| compound | symmetry | case | functional | remark | energy of substitution [eV] |
|---|---|---|---|---|---|
| trigonal ZrMo$_{3}$S$_{5}$Te$_{3}$ | P3m1 | P substitutional on S (site 4 of 5), 1 out of 20 | DFT (LDA) | doubtful: it includes the strain energy of another functional's geometry | 1.98 |
| orthorhombic Y$_{2}$Ni$_{4}$ZnAs$_{3}$ | C222 | Co substitutional on Ni (site 2 of 3), 1 out of 12 | r2SCAN+rVV10 | doubtful: it includes the strain energy of another functional's geometry | 0.34 |